First-principles data

Q: What does HSE06 hybrid DFT give for Fe12Co3Ni [Pm-3m, no. 221]?
A: The net magnetic moment μ is 2.51 μB/atom.

When Ni3B (orthorhombic, Pnma) is measured, the formation enthalpy is -88.9 kJ/mol (298 K).
Q: What does r2SCAN meta-GGA give for Ni3B (trinickel boride) [I-42m, no. 121]?
A: The formation energy is -0.20 eV/atom.